Simulation summary

crystal; case; method; remark; zinc-67 quadrupolar coupling C_Q [MHz]
amorphous-phase InGaZnO4; "Zn atom (bonded to 4 O; 3.36 Å from the defect) at an O vacancy holding two H (charge 0; as two H on metals; the missing O was bonded to 1 In and 2 Ga; nearest metals Ga at 2.0 Å, Ga at 2.0 Å, In at 2.4 Å, Zn at 2.9 Å and Zn at 3.0 Å)"; HSE06 on r2SCAN geometries; "such values missed their lab check; a learned potential made the glass"; 21.9